Crystal & Space group & System & measured & Functional & Result \\
\hline
tetragonal IrV & P4/mmm, #123 & in the VNi lattice & - & GGA-PBEsol & density of states within about 0.2 eV of the Fermi energy 0.912 states/eV per atom; average Fermi velocity 5.848 10⁵ m/s \\
gamma-AlTi & - & shear strain of +3.6% between the [001] and [110] directions & - & WC & density of states within about 0.2 eV of the Fermi energy 0.914 states/eV per atom; average Fermi velocity 3.640 10⁵ m/s; energy relative to the unstrained structure 7.628 meV atom⁻¹; shear stress 4.297 GPa \\
V2PdN & P63/mmc & - & - & HISS & density of states within about 0.2 eV of the Fermi energy 0.434 states/eV per atom \\
hexagonal Be5Sc & P6/mmm, #191 & - & - & LDA & density of states within about 0.2 eV of the Fermi energy 0.282 states/eV per atom \\
trigonal CSi5 & P3m1, #156 & pressurized to 4 GPa & - & LDA & density of states within about 0.2 eV of the Fermi energy 0.156 states/eV per atom \\
monoclinic AgAu2In & C2/m, #12 & - & - & vdW-DF-C09 & density of states within about 0.2 eV of the Fermi energy 0.306 states/eV per atom; average Fermi velocity 11.51 10⁵ m/s; polarization-averaged intraband plasma energy 8.523 eV; ρ0λ averaged over transport directions 8.765 10⁻¹⁶ Ω m² \\
orthorhombic GeSc & Cmcm, #63 & shear strain of +4.5% between the [001] and [100] directions & - & GGA-PBEsol & density of states within about 0.2 eV of the Fermi energy 0.505 states/eV per atom; average Fermi velocity 4.429 10⁵ m/s; energy relative to the unstrained structure 12.93 meV atom⁻¹; shear stress 4.987 GPa \\
orthorhombic Ag5Li & Pmmm, #47 & in the Ag5Cu lattice & - & r2SCAN+SOC & density of states within about 0.2 eV of the Fermi energy 0.252 states/eV per atom \\
triclinic Ag2CuO4Sb & P1, #1 & - & - & GGA-PBEsol & density of states within about 0.2 eV of the Fermi energy 0.276 states/eV per atom \\
monoclinic C4HfNb2Ta & P2/m, #10 & - & - & GGA-PBEsol & density of states within about 0.2 eV of the Fermi energy 0.335 states/eV per atom; modulus of rigidity (Hill average) 215.3 GPa; E_Hill 524.0 GPa; VRH Poisson's ratio 0.217; vL (polycrystal) 7.378 km s⁻¹; speed of sound (shear waves, polycrystal) 4.436 km s⁻¹ \\
orthorhombic Al3Ni2Pt & Cmmm, #65 & in the Ni2CuAl3 lattice & - & GGA-PBEsol & density of states within about 0.2 eV of the Fermi energy 0.355 states/eV per atom \\
orthorhombic Al2In & Pmmn, #59 & - & - & HSE & density of states within about 0.2 eV of the Fermi energy 0.375 states/eV per atom \\
Rh2ZnIn & P4/mmm & on the lattice of Rh2ZnAl & - & HSE & density of states within about 0.2 eV of the Fermi energy 0.228 states/eV per atom; average Fermi velocity 8.477 10⁵ m/s \\
trigonal MoNbZr & P3m1, #156 & - & - & HSE & density of states within about 0.2 eV of the Fermi energy 0.674 states/eV per atom; average Fermi velocity 5.545 10⁵ m/s \\
trigonal Al3CoRu2 & P-3m1, #164 & - & - & GGA-PBEsol & density of states within about 0.2 eV of the Fermi energy 0.727 states/eV per atom; polarization-averaged intraband plasma energy 5.538 eV; in-plane Drude plasma frequency 5.603 eV; c-axis Drude plasma frequency 5.404 eV; ρ0λ averaged over transport directions 8.490 10⁻¹⁶ Ω m²; bulk resistivity × MFP, basal plane 8.674 10⁻¹⁶ Ω m² \\
Ti2PdAu & Fm-3m & - & - & TM & density of states within about 0.2 eV of the Fermi energy 1.627 states/eV per atom; average Fermi velocity 2.817 10⁵ m/s \\
monoclinic C2SiTiW2 & Cm, #8 & - & - & HSE & density of states within about 0.2 eV of the Fermi energy 0.163 states/eV per atom \\
L12 FeNi3 & Pm-3m, #221 & -3% [110] uniaxial strain & unstrained FeNi3 (Cu3Au type, Pm-3m): ordered moment = 2.99 μB (for Fe, ordered state) & LDA & density of states within about 0.2 eV of the Fermi energy 0.848 states/eV per atom; average Fermi velocity 2.595 10⁵ m/s; spin polarization around the Fermi energy -63.04 %; highest spin moment of any atom 2.693 μ_B; energy relative to the unstrained structure 10.42 meV atom⁻¹; uniaxial stress σ (positive in tension) -11.18 GPa \\
cubic Ag3Pt & Pm-3m, #221 & +1% [111] uniaxial strain & - & HSEsol & density of states within about 0.2 eV of the Fermi energy 0.266 states/eV per atom; average Fermi velocity 10.41 10⁵ m/s; energy relative to the unstrained structure 0.643 meV atom⁻¹; uniaxial stress σ (positive in tension) 1.458 GPa \\
tetragonal GeTa2 & I4/mmm, #139 & - & - & r²SCAN & density of states within about 0.2 eV of the Fermi energy 0.415 states/eV per atom; average Fermi velocity 5.776 10⁵ m/s; polarization-averaged intraband plasma energy 4.927 eV; in-plane Drude plasma frequency 4.596 eV; c-axis Drude plasma frequency 5.529 eV; ρ0λ averaged over transport directions 14.07 10⁻¹⁶ Ω m² \\
orthorhombic AsLa2P4Sc3 & Imm2, #44 & - & - & GGA-PBEsol & density of states within about 0.2 eV of the Fermi energy 0.141 states/eV per atom \\
BaAl2C2 & P-3m1 & on the lattice of SrAl2C2 & - & r2SCAN+SOC & density of states within about 0.2 eV of the Fermi energy 0.121 states/eV per atom \\
hexagonal CuPt5 & P-62m, #189 & - & - & LDA & density of states within about 0.2 eV of the Fermi energy 1.585 states/eV per atom \\
V2AlC MAX phase & P63/mmc & - & - & GGA-PBEsol & density of states within about 0.2 eV of the Fermi energy 0.548 states/eV per atom \\